Computed values

F on O's site in amorphous In-Ga-Zn oxide (In:Ga:Zn = 4:2:3), at an O site originally bonded to Ga at 1.80 Å, Zn at 1.89 Å, In at 2.14 Å | r²SCAN (remark: a learned potential made the glass; not checked against measurements; one site in one model) | Fermi level, counted upwards from the conduction band minimum, at which the ion takes two electrons and parts into a neutral O vacancy and a distant ion (charge +1) 0.71 eV
F_O defect in a-In-Zn-O (In/Zn = 1/2), at an O site originally bonded to Zn at 1.99 Å, In at 2.17 Å, In at 2.19 Å, In at 2.35 Å | HSE06 (remark: a learned potential made the glass; not checked against measurements; one site in one model) | Fermi level, counted upwards from the conduction band minimum, at which the ion takes two electrons and parts into a neutral O vacancy and a distant ion (charge +1) 1.25 eV